According to WC, L12 Cu3Pd (-1% strain applied along the [111] axis) has a density of states N(E) averaged over approximately E_F ± 0.2 eV of 0.378 states/eV per atom, a ⟨v_F⟩ of 6.872 10⁵ m/s, an energy relative to the unstrained structure of 0.838 meV per atom and a σ (uniaxial, tension positive) of -2.216 GPa.

At the MVS level, NiAs-type NbS (pressurized to 5 GPa) shows a density of states N(E) averaged over approximately E_F ± 0.2 eV of 0.648 states/eV per atom and a ⟨v_F⟩ of 5.393 10⁵ m/s.

According to DFT (r2SCAN), L12 Pt3V has a density of states N(E) averaged over approximately E_F ± 0.2 eV of 0.912 states/eV per atom, a spin polarization near E_F of 58.99 % and a largest atomic spin magnetic moment of 1.616 μ_B. In the lab, Pt3V (phase not stated) shows an ordered moment of 1 μB (for V, 1.7 K, atomically ordered).

According to N12, UAsSe (P4/nmm) has a density of states N(E) averaged over approximately E_F ± 0.2 eV of 1.712 states/eV per atom, a spin polarization near E_F of 85.57 % and a largest atomic spin magnetic moment of 2.325 μ_B. As measured, it has an ordered moment of 1.5 μB (ZrSiS type, for U).

At the DFT (r2SCAN) level, nickel germanide (Ni3Ge) (Fm-3m) shows a density of states N(E) averaged over approximately E_F ± 0.2 eV of 0.672 states/eV per atom and a ⟨v_F⟩ of 4.629 10⁵ m/s.

According to DFT (r2SCAN), Mo2Mn3Al intermetallic (Cmmm) has a density of states N(E) averaged over approximately E_F ± 0.2 eV of 0.410 states/eV per atom.

According to r2SCAN+rVV10, IrPt2PdSi4 (Pm) has a density of states N(E) averaged over approximately E_F ± 0.2 eV of 0.219 states/eV per atom.

At the vdW-DF-cx level, TiFe4Ir intermetallic (F-43m) (uniaxial ε_[001] = +2.4%, ε_⊥ = 0) shows a density of states N(E) averaged over approximately E_F ± 0.2 eV of 1.217 states/eV per atom, a spin polarization near E_F of -17.37 % and a largest atomic spin magnetic moment of 1.750 μ_B.

At the DFT (PBEsol) level, strontium calcium ruthenium oxide (Sr2CaRuO6) (I4/m) (-2.4% biaxial strain parallel to (001), zero out-of-plane strain) shows a density of states N(E) averaged over approximately E_F ± 0.2 eV of 0.374 states/eV per atom, a spin polarization near E_F of 76.87 %, a largest atomic spin magnetic moment of 1.224 μ_B, an energy relative to the unstrained structure of 14.15 meV per atom and a mean biaxial stress (tension positive) of -7.126 GPa.

According to DFT (PBEsol), FeCo3Pt (P21/m) (+1.5% biaxial strain in the (001) plane, other dimensions held) has a density of states N(E) averaged over approximately E_F ± 0.2 eV of 0.942 states/eV per atom, a spin polarization near E_F of -61.62 %, a largest atomic spin magnetic moment of 2.743 μ_B, an energy relative to the unstrained structure of 7.957 meV per atom and a mean biaxial stress (tension positive) of 7.106 GPa.

At the SG4 level, ScNb3C2P2 (P3m1) (+0.5% uniaxial strain along [1-100]) shows a density of states N(E) averaged over approximately E_F ± 0.2 eV of 0.231 states/eV per atom.

At the hybrid DFT (HSE06) level, AuVS2 (R-3m) (at 20 GPa) shows a density of states N(E) averaged over approximately E_F ± 0.2 eV of 0.256 states/eV per atom and a ⟨v_F⟩ of 5.752 10⁵ m/s.

At the LDA (VWN) level, CaHgGa6 intermetallic (P4/mmm) (pressurized to 5 GPa) shows a density of states N(E) averaged over approximately E_F ± 0.2 eV of 0.258 states/eV per atom.

At the WC level, Co3Ga intermetallic (Pm-3m) shows a density of states N(E) averaged over approximately E_F ± 0.2 eV of 1.611 states/eV per atom, a ⟨v_F⟩ of 1.496 10⁵ m/s, a spin polarization near E_F of -82.14 %, a largest atomic spin magnetic moment of 1.331 μ_B, an E_MCA (positive: easy axis, negative: easy plane) of 0.000 meV per atom and a MAE density (easy axis if positive) of 0.000 MJ/m³.

According to WC, Dy2Pt5Si2 (P4/mmm) (remark: doubtful) has a density of states N(E) averaged over approximately E_F ± 0.2 eV of 4.193 states/eV per atom.

According to DFT (r2SCAN), Ru4CuAl5 (P4/mmm) has a density of states N(E) averaged over approximately E_F ± 0.2 eV of 0.576 states/eV per atom.